DFT results

At the DFT-r2SCAN level, Pt5RhSc4 in C2/m shows a reflectance (450 nm) of 45 %, a reflectance (550 nm) of 52 %, a reflectance (633 nm) of 54 % and a reflectance (650 nm) of 54 %.
At the DFT-r2SCAN level, GaCuRhMg in Pmmm shows a reflectance (450 nm) of 44 %, a reflectance (550 nm) of 46 %, a reflectance (633 nm) of 55 % and a reflectance (650 nm) of 56 %.
According to DFT-r2SCAN, TiZrCN in R3m has a reflectance (450 nm) of 33 %, a reflectance (550 nm) of 24 %, a reflectance (633 nm) of 22 % and a reflectance (650 nm) of 24 %.
According to DFT-r2SCAN, ZnZr3C in Cmmm has a reflectance (450 nm) of 45 %, a reflectance (550 nm) of 49 %, a reflectance (633 nm) of 53 % and a reflectance (650 nm) of 53 %.